DFT results

HSE06 ΔSCF on r²SCAN geometries run on In-Ga-Zn oxide (amorphous, 1:4:1 metal atomic ratio), Ga atom (with a share of the trapped electrons; neighbours O at 1.89, 1.94 and 2.01 Å; nearest metal Ga at 2.56 Å; 1.5 Å from the defect) at an O vacancy holding one H (charge -1; as H on metal; the missing O was bonded to 3 Ga and 1 Zn; nearest metals Ga at 1.5 Å, Ga at 1.8 Å, Zn at 2.2 Å, Ga at 2.4 Å and Zn at 3.4 Å) (remark: not checked against measurements; a learned potential made the glass; it may ionize in a larger cell; metals trap two of the electrons, and in HSE06 such forms are almost never as stable as charge +1; without the cell's charged background, about 0.2 eV higher per unit of positive charge) finished: Ga 2p core-level shift (CLS) from the mean Ga binding energy in the pristine film = -0.84 eV